| compound | case | method | remark | ΔE_B(O 1s, initial state) with respect to the pristine-film O average [eV] | initial-state oxygen 1s core-electron binding energy minus that of the same atom without the defect [eV] |
|---|---|---|---|---|---|
| InGaZnO4 (amorphous) | O atom (bonded to 3 In and 1 Ga; 3.33 Å from the defect) at an O vacancy (charge 0; the missing O was bonded to 1 In, 2 Ga and 1 Zn; nearest metals In at 1.6 Å, Zn at 2.0 Å, Ga at 2.3 Å, Ga at 2.5 Å and Ga at 2.8 Å) | r2SCAN | not checked against measurements; a learned potential made the glass; with the core hole its sign may differ | -0.15 | 0.02 |